DFT results

Crystal & Space group & Functional & Mean atomic volume [Å^3/atom] \\
\hline
Ni$_2$CuAgInSn & Amm2, no. 38 & r2SCAN & 17.3 \\
SrBi$_2$O$_4$ & C2/m, no. 12 & r²SCAN+D3(BJ) & 17.9 \\
Sc$_2$TaNbO$_8$ & I-4, no. 82 & SevenNet-0 (machine-learned potential) & 11.3 \\
Hf2Ni3 & Cmce & PET-OMat-S (machine-learned potential) & 15.0 \\